Calculated properties

formula & system & functional & remark & stable charge with the Fermi level at the VBM of 4H-SiC [e] & stable charge with the Fermi level at the CBM of 4H-SiC [e] \\
\hline
C on Si's site with added H near the interface of nitrided SiO2 on 4H-SiC(11-20) & 4H-SiC side, 2.3 Å from interface no. 1 & HSE06 & one site in one model; shallow levels aren't counted; the passivant doesn't stay bonded at the defect & 1 & -1 \\